We ran r2SCAN+SOC on the (100) surface of Ir3RhAl4 (I4/mmm) (6.3 Å film) (remark: doubtful: it includes the strain energy of another functional's geometry) and found that its γ_surf is 2.1 J/m^2. We ran BEEF-vdW on Mg2Cd2Se3Te(11-20) surface (R3m, No. 160) (10.8 Å thick layer) (remark: doubtful: it includes the strain energy of another functional's geometry) and found that its γ_surf is 0.4 J/m^2. We ran GGA-PBEsol on CdGeN2(110) surface (I-42d, No. 122) (3.5 Å thick layer) and found that its γ_surf is 1.4 J/m^2. We ran DFT-LDA on Zr2Co2Sn(100) surface (P4/mbm, No. 127) (7.1 Å thick layer) (remark: doubtful: it includes the strain energy of another functional's geometry) and found that its γ_surf is 2.1 J/m^2. When CaZrIr2Al(100) surface (I-4m2, No. 119) (6.3 Å thick layer) is calculated with GGA-PBEsol, the γ_surf is 1.5 J/m^2. We ran HSE on the (11-20) surface of MgCd3Se3Te (P3m1) (10.9 Å film) and found that its γ_surf is 0.3 J/m^2. When La2Ti2O7(110) surface (C2/m, No. 12) (5.8 Å thick layer) is calculated with vdW-DF-cx (remark: doubtful: it includes the strain energy of another functional's geometry), the γ_surf is 1.0 J/m^2. When GdAl2Si2(11-20) surface (P-3m1, No. 164) (4.2 Å thick layer) is calculated with GGA-PBEsol, the γ_surf is 1.2 J/m^2. We ran r2SCAN+SOC on Li2TlAsS4(100) surface (I-42m, No. 121) (16.5 Å thick layer) (remark: doubtful: it includes the strain energy of another functional's geometry) and found that its γ_surf is 0.3 J/m^2. When GeTe2(110) surface (I-42d, No. 122) (8.3 Å thick layer) is calculated with BEEF-vdW (remark: doubtful: it includes the strain energy of another functional's geometry), the γ_surf is 0.4 J/m^2. We ran PET-OMat-S (machine-learned potential) on Pb3S2Se(100) surface (Immm, No. 71) (8.4 Å thick layer) and found that its γ_surf is 0.2 J/m^2. When Hf3ZrC4(110) surface (P4/mmm, No. 123) (6.9 Å thick layer) is calculated with HISS (remark: doubtful: it includes the strain energy of another functional's geometry), the γ_surf is 1.9 J/m^2. We ran optPBE-vdW on the (101) surface of W3B2 (P4/mbm) (9.7 Å film) (remark: doubtful: it includes the strain energy of another functional's geometry) and found that its γ_surf is 3.3 J/m^2. When V2RhGa(100) surface (I4/mmm, No. 139) (10.3 Å thick layer) is calculated with rev-vdW-DF2 (remark: doubtful: it includes the strain energy of another functional's geometry), the γ_surf is 2.4 J/m^2. When the (010) surface of InGaNAs (Cm) (7.4 Å film) is calculated with rev-vdW-DF2 (remark: doubtful: it includes the strain energy of another functional's geometry), the γ_surf is 0.4 J/m^2. When NiAs-type NbS(10-10) surface (14.1 Å thick layer) is calculated with DFT-LDA (remark: doubtful: it includes the strain energy of another functional's geometry), the γ_surf is 1.2 J/m^2. We ran GGA-PBEsol on FePd6Au5(010) surface (Cmmm, No. 65) (17.9 Å thick layer) and found that its γ_surf is 1.5 J/m^2. When Ag4Cu(001) surface (C2/m, No. 12) (11.4 Å thick layer) is calculated with GGA-PBEsol, the γ_surf is 1.2 J/m^2. We ran PET-OMAD-S (machine-learned potential) on MgSc2Ir(110) surface (P4/mmm, No. 123) (4.4 Å thick layer) and found that its γ_surf is 1.1 J/m^2. When epsilon-TaN(10-10) surface (P-62m, No. 189) (16.5 Å thick layer) is calculated with r2SCAN+rVV10 (remark: doubtful: it includes the strain energy of another functional's geometry), the γ_surf is 3.2 J/m^2. When Hf4GeSi(101) surface (P4/mcc, No. 124) (8.1 Å thick layer) is calculated with PET-OMat-S (machine-learned potential), the γ_surf is 2.0 J/m^2. When RbGdO2(11-20) surface (R-3m, No. 166) (5.3 Å thick layer) is calculated with CHGNet 0.3.0 (machine-learned potential), the γ_surf is 0.7 J/m^2. When InGa5N6(100) surface (C2, No. 5) (4.9 Å thick layer) is calculated with PET-OMat-S+D3(BJ) (machine-learned potential), the γ_surf is 2.0 J/m^2. When the (110) surface of K2Pd3Te4 (Fmmm) (11.4 Å film) is calculated with PBEsol+SOC, the γ_surf is 0.6 J/m^2. We ran GGA-PBEsol on Hf2ZrO(100) surface (Pnna, No. 52) (8.3 Å thick layer) and found that its γ_surf is 2.6 J/m^2. We ran PET-MAD-S 1.6 (machine-learned potential) on Ba2TaS2Se2(100) surface (I4/mmm, No. 139) (9.5 Å thick layer) and found that its γ_surf is 0.6 J/m^2. We ran HSE on TiIrPt(11-20) surface (P63/mmc, No. 194) (8.7 Å thick layer) (remark: doubtful: it includes the strain energy of another functional's geometry) and found that its γ_surf is 2.1 J/m^2. When TiNi2Si6(10-10) surface (P-3m1, No. 164) (9.6 Å thick layer) is calculated with r²SCAN, the γ_surf is 1.5 J/m^2. When MgInSnBi(110) surface (P4mm, No. 99) (7.3 Å thick layer) is calculated with HSE (remark: doubtful: it includes the strain energy of another functional's geometry), the γ_surf is 0.4 J/m^2. We ran HSE on the (110) surface of TiRuRhAl (F-43m) (10.6 Å film) (remark: doubtful: it includes the strain energy of another functional's geometry) and found that its γ_surf is 2.9 J/m^2. When Sr4Au2N(100) surface (I4/mmm, No. 139) (12.6 Å thick layer) is calculated with r²SCAN, the γ_surf is 0.5 J/m^2. When Ba2AgAuAs2(11-20) surface (P-6m2, No. 187) (9.1 Å thick layer) is calculated with PET-OMat-S (machine-learned potential), the γ_surf is 0.6 J/m^2.